[r²SCAN] triclinic Ba₄Zn₄P₂BiSbO₂ in P1: mean nearest-neighbour (NN) distance of bismuth for a coordination number of 3 = 2.776 Å
[rev-vdW-DF2] monoclinic Ge₄Bi₃SbS₄Te₆ in Cm: mean nearest-neighbour (NN) distance of bismuth for a coordination number of 3 = 2.857 Å, mean nearest-neighbour (NN) distance of antimony for a coordination number of 3 = 2.981 Å
[r²SCAN] orthorhombic Sr₄Ag₂Cu₂Bi₃As in Imm2: mean nearest-neighbour (NN) distance of bismuth for a coordination number of 3 = 2.763 Å